* Sc2Mo (space group P4/nmm, #129): DFT-r2SCAN volumetric mass density 4.82 g/cm^3, E_compound − E_competing phases 45 meV/atom, atomization energy per atom 4.52 eV/atom, total DOS at the Fermi energy 0.76 per eV per atom
* Ba8Mn8O21 (space group Pm, #6), transition: Néel: HSE06 fit to orders, Monte Carlo T_N from exchange constants fitted to HSE06 energies of spin configurations 109 K
* Ba2VO4 (space group P21/c): r²SCAN+U gravimetric capacity when filled with Li 68 mAh/g
* La5Sb4S (space group I4/m, #87), element: Sb: r²SCAN, calibrated isomer shift δ(¹²¹Sb) 1.08 mm/s
* Mo3Zn2N (space group P4132, #213): r²SCANh ΔE_f -0.18 eV/atom
* Zn3MnS4 (space group P-4m2): derived from the RPA on the spins' coupling (on r²SCAN+U's orbitals) RPA energy of the ferromagnetic state relative to the most stable antiparallel order 72 meV per magnetic atom
* Hf3TaGa2 (space group Fmm2): DFT-r2SCAN volumetric mass density 12.64 g/cm^3, E_compound − E_competing phases 19 meV/atom, atomization energy per atom 5.89 eV/atom, total DOS at the Fermi energy 0.63 per eV per atom
* YNi2Ga3 (space group P6/mmm, #191): DFT-r2SCAN atomic volume 15.4 Å^3/atom
* 2H-niobium(IV) sulfide: DFT-r2SCAN ΔE_f -1.21 eV/atom [experiment: NbS2 (phase not stated): formation enthalpy -1.23 eV/atom (298.15 K)]
* plumbous oxide (space group P4/nmm, #129): DFT-r2SCAN rigidity modulus 12 GPa, elastic modulus 30 GPa
* Y2FeRh3 (space group P63/mmc, #194), (11-22) facet: DFT-r2SCAN surface energy γ 1.71 J/m²
* Mn2Pd7Sn3 (space group I4/mmm, #139), (101) facet: DFT-r2SCAN workfunction 4.48 eV
* Sr3Ni2Cu4P6 (space group Immm): DFT-r2SCAN ΔE_f -0.71 eV/atom
* spinel Lu2MnSe4: DFT-HSE06 computed energy gap 2.17 eV
* Cr3MoO6 (space group R3, #146): r²SCAN+U+rVV10 atomic volume 10.2 Å^3/atom
* Ba3Nb2O7 (space group I4/mmm, #139), (001) facet: DFT-r2SCAN workfunction 1.96 eV
* bismuth tungsten oxide (space group C2/m, #12), (20-1) facet: DFT-r2SCAN ionisation energy 6.77 eV
* CrB-type HfNi, (010) facet, spin polarisation off: DFT-r2SCAN surface energy γ 1.81 J/m²
* Na2ZnSn3 (space group Cm, #8), temperature: 300, bands: hse06: Boltzmann transport at a constant relaxation time (r²SCAN's bands fitted to HSE06's, with spin-orbit coupling) Seebeck coefficient α (no doping, 300 K) -2 μV K⁻¹
* Dy3CoO6 (space group Cmc21): PBEsol+DMFT at 600 K (remark: 4f levels left out) DMFT fractional weight of one magnetic ion species in the states at the poorer gap edge 84 %
* Ag2MgSiSe3S (space group Pc, #7): DFT-r2SCAN magnetic moment per atom 0.00 μB per atom
* RaMo2TeO9 (space group P21, #4): DFT-r2SCAN ΔE_f -2.15 eV/atom
* AlHS (space group Pnnm, #58): r²SCAN+rVV10 atomic volume 17.0 Å^3/atom
* La2NiGa (space group P21/m, #11): r²SCAN+DMFT at 600 K with a fixed double counting, paramagnetic DMFT-calculated electronic gap of the paramagnet 0.0 eV, mass enhancement m*/m from DFT+DMFT 1.05, coefficient of the T-linear electronic heat capacity per formula unit in DMFT 7.2 mJ/(mol K²), largest equal-time local moment along one axis in DMFT 0.99 μ_B, maximum persistent local magnetic moment along one axis in the paramagnetic state (DMFT) 0.03 μ_B